perovskite CaHfO3, (111) film at +2% biaxial strain, space group P21/c, pseudocubic axes a ≤ b ≤ c by PBEsol (remark: not checked against measurements) -> lattice constant a 3.990 Å, length of lattice vector b 3.990 Å, cell length c 4.021 Å, volume per formula unit 63.93 Å^3, mean bridging-anion bond angle between neighbouring octahedra 146.4 degrees, maximum deviation from 90° of the angles between lattice vectors 1.9 degrees
gas-phase dissociation CF3Cl⁻ (much stretched) → CF2Cl⁻ + F by ωB97M-V//ωB97X-D3(BJ) (remark: not checked against measurements) -> E_diss at 0 K 3.56 eV
(10-10)-plane 180° domain wall of wz-ZnO, IDB* zigzag inversion domain boundary, +4% biaxial strain perpendicular to the c axis by r2SCAN+rVV10 (remark: not checked against measurements) -> domain-wall energy 130.1 mJ/m², Peierls energy barrier for one-step translation of the whole domain wall 113.8 mJ/m², ΔP across the domain wall 133.6 μC/cm²
Te-substitutional Y in freestanding ML 2H-MoTe2 by r2SCAN+rVV10 -> stable charge state at midgap Fermi level 0.00 e
germanium, substitutional Au (Au_Ge), -1 charge state, excluding phonon scattering by free carriers by HSE06 (partly with r2SCAN force constants) + T-matrix and Boltzmann transport (remark: the same calculation in r2SCAN missed its lab check on dopants that give free carriers; rough, as it's largely extrapolated to long waves; rough, as its electronic state depends on the k-points; the force constants are rough) -> κph (T = 300 K, n_def = 1 × 10²¹ cm⁻³) 7.12 W m-1 K-1
Cl2 adsorbed on bare Ti(0001), coverage 0.84 per nm², reacted: split into 2 × Cl (on Ti), 1 Cl-Cl bond opened by r2SCAN+rVV10 (remark: the slab's magnetism is unchecked; the slab's magnetism is probably much exaggerated) -> min. d(Cl–Ti), adsorbate Cl to surface Ti 2.46 Å
bare ruthenium(0001), H2O adsorbed on a full inhibitor layer of 3-hexyne (bound by hexyne → C6H9* + ½ H2; 3.2 per nm²), in-plane cell area 1.57 nm² by r2SCAN+rVV10 -> Δμ per cell on adsorption (positive for positive end outward) 0.02 e Å, work function change ΔΦ on adsorption -0.03 eV, ZPE correction to E_ads 0.10 eV, molar entropy of adsorption (harmonic) at 250 °C and 1 bar -154 J/(mol K)
aqueous-phase scission of the silicon–germanium bond in SiH(OH)2-GeH3 (a molecular model for SiGe) by the F⁻ ion, with 3 extra explicit water molecules and 1 M etchant, via an associative route by DLPNO-CCSD(T)/CBS//B3LYP-D4 plus ωB97M-V/SMD solvation (remark: this method missed its lab check; ωB97M-V's barriers for Ge and SiGe are far above those from measured etch rates) -> maximum Gibbs energy rise from the reactants or any minimum to a later transition state at 25 °C 47.4 kJ mol⁻¹, log10(k_Eyring/s⁻¹) per bond at 25 °C with 1 mol/L etchant 4.5
rearranged model of OH-containing a-SiO2 with HF adsorbed at an areal density of 0.7 nm⁻², 1.45 nm² slab cell by RPBE//r2SCAN+rVV10 (remark: a rebuilt layer, which a real surface needn't reach; one patch of a glass that a learned potential made) -> ΔV_vac relative to the unmodified surface, referenced to the bulk-like potential in the slab interior 0.33 eV
NH2⁻ formation from Al(NH2)2 by gas-phase DEA with loss of neutral Al(NH2) by ωB97M-V//ωB97X-D3(BJ) (remark: not checked against measurements) -> reaction threshold energy from thermochemistry at 0 K 1.80 eV
an isolated pair of neutral Tc and Sb atoms, lowest electronic state found, relative to the separate atoms by scalar-relativistic MP2 (remark: not checked against measurements) -> interatomic potential at 1.1 Å 164.8 eV, interatomic potential at 1.2 Å 108.3 eV, interatomic potential at 1.3 Å 70.69 eV, interatomic potential at 1.6 Å 19.07 eV, interatomic potential at 1.8 Å 6.307 eV, interatomic potential at 2 Å 0.334 eV
zinc-blende GeSi (space group F-43m), Au on Ge's site by r2SCAN with HSE06 band edges (remark: a charge may not be stable; a further charge may be stable) -> lowest stable defect charge state -2 e
wet-etch step in which HF in water breaks the Ga-As bond of the GaAs cluster model Ga(OH)2(H2O)-AsH2, explicit solvation by 3 further H2O, 1 mol dm⁻³ etchant, mechanism in which the metal first coordinates the new ligand by ωB97M-V/SMD//B3LYP-D4 (remark: this method missed its lab check; the metal has fewer neighbors than in many solids, so may react far more easily than its film; the metal may hold too few waters; ωB97M-V's barriers on metals are below measured ones) -> maximum Gibbs energy rise from the reactants or any minimum to a later transition state at 25 °C 80.5 kJ mol⁻¹, log10(k_Eyring/s⁻¹) per bond at 25 °C with 1 mol/L etchant -1.3
indium phosphide, In-site vacancy adjacent to an O substitutional on P (V_In–O_P), lowest-energy structure taken separately for each charge by DD-r2SCAN -> minimum principal component of the elastic dipole tensor, charge state -2, Fermi level at the valence band maximum (positive for expansion) -16.8 eV, middle eigenvalue of the elastic dipole tensor, charge state -2, EF at the valence band maximum (positive for lattice expansion) -16.8 eV, elastic dipole tensor, max. principal value (q = -2, EF at VBM, > 0 for expansion) -10.2 eV
gas-phase dissociation SnMe3F⁺ → SnMe3 + F⁺ by ωB97M-V//ωB97X-D3(BJ) (remark: not checked against measurements) -> E_diss at 0 K 13.54 eV
gas-phase reaction MoO2Br2 + cyclo[OSiH2OSiH2] → MoO2(OSiH2OSiH2Br)Br, second reactant: a molecular model of a siloxane ring of two Si; surface modeled: silica by PW6B95-D3(BJ)//ωB97X-D3(BJ) (remark: not checked against measurements) -> enthalpy of the singlet transition state relative to the separated reactants at 298 K -5.7 kJ mol⁻¹